Computed values

hydroxylated α-cristobalite SiO2(101) (single silanols, 4.9 OH/nm²), band of the wag of SiH2 bonded to I and O (mixed with the bend of OH bonded to Si; one mode per cell) at the reacting site before the step O-SiH2I* + H2O → O-SiH2(OH)* + HI (earlier: SiH2I2 binds at O-H and loses I as HI), 1.6 nm² cell
functional: DFT (PBEsol)
remark: not checked against measurements
infrared intensity (per cell, field normal to the surface): 61 km/mol